Formula & Symmetry & Theory & Calculated bandgap energy [eV] \\
\hline
SnGeS4 & P3m1 & hybrid DFT (HSE06) & 1.44 \\